MnHfF6 (Fm-3m): theory against experiment

### Density
| source | value | notes |
|---|---|---|
| r2SCAN | 4.17 g/cm³ | calculated |
| HSE06 | 4.12 g/cm³ | calculated |
| PBE | 4.063 g/cm³ | calculated |
| r2SCAN+U+rVV10 | 4.18 g/cm³ | calculated |
| r2SCAN+U | 4.15 g/cm³ | calculated |
| expt. | 4.25 g/cm³ | X-ray density, X-ray powder diffraction |